First-principles data

| compound | space group | system | functional | average DOS within approximately ±0.2 eV of the Fermi level [states/eV per atom] |
|---|---|---|---|---|
| LuAu2In | Fm-3m | (110) surface, 9.8 Å film | DFT-r2SCAN | 0.507 |